First-principles data

LAK ΔSCF on r²SCAN geometries predicts that an In atom (with a share of the trapped electrons; neighbours O at 2.15, 2.27 and 2.28 Å; nearest metal In at 3.06 Å; 2.64 Å from the defect) at interstitial H (charge -1; as a hydroxyl; nearest metals Ga at 2.3 Å, Zn at 2.4 Å, In at 2.6 Å, Zn at 2.9 Å and In at 3.0 Å) in InGaZnO₄ (amorphous, low density, 4.75 g/cm³) (remark: not checked against measurements; a learned potential made the glass; metals trap two of the electrons, and in HSE06 such forms are almost never as stable as charge +1; without the cell's charged background, about 0.2 eV higher per unit of positive charge) has a core-level In 3d binding-energy shift (relative to its element's mean in the defect-free film) of -0.54 eV.